First-principles data

Within r2SCAN, Hf_Y in AlSc2Y in P4/mmm, no. 123 (1 in every 8 substituted) is found to have a N(E) within ~0.4 eV of EF of 1.171 states/eV per atom. CuIr5Mg2B2 in P4/mbm, no. 127 was studied in LDA (remark: doubtful), where its N(E) within ~0.4 eV of EF equals 0.517 states/eV per atom. Within HSE06, the (10-10) Sn2In3PtY3 surface in P-62m, no. 189 (film thickness 19.5 Å) is found to have a calculated energy band gap of 0.0 eV. Within PET-OMAD-S (machine-learned potential), Pt3B2 in R-3c is found to have a V/N of 12 Å³/atom. the (101) AgNiPt4 surface in P4/mmm, no. 123 (film thickness 10.7 Å) was studied in r2SCAN+rVV10, where its WF equals 5.0 eV. Within PBEsol, Sr2SbBr in I41/amd, no. 141 is found to have an arithmetic mean of the Voigt and Reuss shear moduli of 17.48 GPa, a Hill Young's modulus EH of 43.36 GPa, a second-order elastic constant C11 of 80.52 GPa, a second-order elastic constant C12 of 10.54 GPa, a second-order elastic constant C13 of 9.83 GPa and a second-order elastic constant C33 of 40.82 GPa. Sb_S (site 2 of 3) in Ta2PtS6 in C2/m, no. 12 (1 in every 18 substituted) was studied in rVV10, where its N(E) within ~0.4 eV of EF equals 0.245 states/eV per atom. Within r2SCAN, Zn_Al (5-fold site) in Al2Ag2Y in Cmme, no. 67 (1 in every 12 substituted) is found to have a N(E) within ~0.4 eV of EF of 0.472 states/eV per atom.